First-principles data

Formula	Symmetry	Case	Theory	Remark	Result
BaSrCa2Sb2O	I4mm	600 K	r2SCAN+rVV10	-	intragrain lattice thermal conductivity along a for a grain size of 100 nm 1.9 W m⁻¹ K⁻¹; grain-interior phonon thermal conductivity parallel to b at 100 nm grain size 1.9 W m⁻¹ K⁻¹; intragranular κ_lat along the c axis (grain size 100 nm) 0.59 W m⁻¹ K⁻¹
stillwellite-type BaBPO5	-	-	r2SCAN	-	one-dimensional r.m.s. amplitude of vibration of barium atoms at 298 K 0.085 Å; one-dimensional r.m.s. amplitude of vibration of boron atoms at 298 K 0.077 Å; one-dimensional r.m.s. amplitude of vibration of phosphorus atoms at 298 K 0.074 Å; one-dimensional r.m.s. amplitude of vibration of oxygen atoms at 298 K 0.099 Å
YAsSe	Pnma	-	r2SCAN+SOC	The undoped crystal's own electrons and holes change the coefficient by 10 μV/K or more up to 10¹⁹ per cm³ at 300 K, up to 10²⁰ at 600 K and up to 10²⁰ at 900 K, and the second set's often at heavier doping and lower temperature too. Those values, of which some even have their sign reversed, hang on the gap, and on giving electrons and holes the same relaxation time. r2SCAN usually makes a gap too narrow. HSE06 gives these bands a gap of 0.10 eV	intrinsic Seebeck coefficient along the a axis at room temperature 85 μV/K; intrinsic Seebeck coefficient along the a axis at 600 K 185 μV/K; intrinsic Seebeck coefficient along the a axis at 900 K 262 μV/K; Seebeck coefficient Sb of the undoped material at room temperature -149 μV/K; Seebeck coefficient Sb of the undoped material at 600 K -141 μV/K; Seebeck coefficient Sb of the undoped material at 900 K -148 μV/K
CaBiGaB2O7	Cmm2	holes	HSE06+SOC	-	largest ratio of power factor to scattering time at room temperature 7.1 ×10¹⁰ W/(m K² s); largest ratio of power factor to scattering time at 600 K 11 ×10¹⁰ W/(m K² s); largest ratio of power factor to scattering time at 900 K 12 ×10¹⁰ W/(m K² s)
ScNbO4	Pnc2	300 K	r2SCAN	-	lattice thermal conductivity κL in the a direction 8.5 W m⁻¹ K⁻¹; lattice thermal conductivity along the b axis 8.2 W m⁻¹ K⁻¹; κL along c 6.1 W m⁻¹ K⁻¹
Ac2NiO4	I4/mmm	at 300 K	r2SCAN+U	-	lattice thermal conductivity κL 3.1 W m⁻¹ K⁻¹; kL (no isotope scattering) 3.1 W m⁻¹ K⁻¹; κ_lat (grain size 100 nm) 2.3 W m⁻¹ K⁻¹; phonon thermal diffusivity 1.3 mm²/s; isochoric volumetric heat capacity 2.44 MJ/(m³ K); heat-capacity-weighted phonon–phonon linewidth in per cent of frequency 6.2
thiospinel Ni2CoS4	-	-	r2SCAN	-	ΔEf -0.49 eV/atom
CaTi4(PO4)6	R-3	-	r2SCAN	-	one-dimensional r.m.s. amplitude of vibration of calcium atoms at 298 K 0.137 Å; one-dimensional r.m.s. amplitude of vibration of titanium atoms at 298 K 0.067 Å; one-dimensional r.m.s. amplitude of vibration of phosphorus atoms at 298 K 0.069 Å; one-dimensional r.m.s. amplitude of vibration of oxygen atoms at 298 K 0.105 Å